First-principles data

RPBE on rescaled r²SCAN geometries gives a free-standing 1.9 nm thick (110) film of RuAl [Pm-3m] (9 atomic layers, with 7.9 F atoms/nm² adsorbed in an ordered layer on the top face) (remark: not checked against measurements) a surface binding energy per adsorbed F atom with respect to ½ F₂ (negative if favourable, not ZPE-corrected) of -3.27 eV. r²SCAN gives a free-standing (110) nanofilm (thickness 1.21 nm) of NiAl [#221] (thickness: 6 atomic layers, adsorbate: F (ordered, top side only), coverage: 8.6 atoms/nm²) (remark: not checked against measurements) a surface binding energy per adsorbed F atom with respect to ½ F₂ (negative if favourable, not ZPE-corrected) of -3.84 eV. r²SCAN gives a free-standing (001) nanofilm (thickness 1.07 nm) of TiSi₂ [#70] (5-atomic-layer slab with an ordered overlayer of 5.1 F atoms per nm² adsorbed on its upper surface, axes chosen so that a < b < c) (remark: not checked against measurements; for the clean film: magnetic here, unlike the bulk, perhaps spuriously) a surface binding energy per adsorbed F atom with respect to ½ F₂ (negative if favourable, not ZPE-corrected) of -4.64 eV. RPBE on rescaled r²SCAN geometries predicts that a free-standing (110) nanofilm (thickness 1.13 nm) of CoSi₂ [#225] (thickness: 6 atomic layers, adsorbate: F (ordered, top side only), coverage: 5 atoms/nm²) (remark: not checked against measurements) has a surface binding energy per adsorbed F atom with respect to ½ F₂ (negative if favourable, not ZPE-corrected) of -3.49 eV.